Formula	Space group	Method	Remark	net magnetization [μB/atom]
Be11C4N2	I4/mmm	r2SCAN	-	0.00
FeSc2O4	I41/amd	r2SCAN+U	-	0.00
Ni7Si4P8	C2/m	PBE	-	0.00
K2W3Mo3Te6	P21/m	r2SCAN+rVV10	-	0.00
TlOsF6	R-3	r2SCAN	-	0.00
Gd4CH2Se3	P63/mmc	PBE	-	0.00
LiLu2NbO6	P21/c	HSE06	-	0.00
Hf2Ir5Pd	P4/mmm	r2SCAN	-	0.00
K2Mn2V9O17	P1	r2SCAN+U	the magnetic order is undecided	0.23
NpIr2Si2	I4/mmm	r2SCAN	the magnetic order is undecided	0.00
Sc3Ni2ZnAl3	P-62m	r2SCAN	-	0.00
MgFe2Cu6Ge4	P6/mmm	r2SCAN	the magnetic order is undecided	0.47
D019 V3Sn	P63/mmc	PBE	-	0.00
YNi3ZnB	P6/mmm	r2SCAN	-	0.00
BaP2	P21/c	r2SCAN+rVV10	-	0.00
Fe3Co4Ge	P4/mmm	r2SCAN	-	1.97
Sr2SeS	R-3m	r2SCAN	-	0.00
Ba2Co2O5	P21	r2SCAN+U	-	0.00
Ir2FeAl	P4/mmm	r2SCAN	-	1.11
ZrRhSn	Pnma	r2SCAN	-	0.00
HfTi3	Pm-3m	PBE	-	0.00
Zr2SiO6	C2/c	r2SCAN	-	0.00
Li2Si	R-3m	r2SCAN	-	0.00
rhombohedral yttrium oxyfluoride	R-3m	HSE06	-	0.00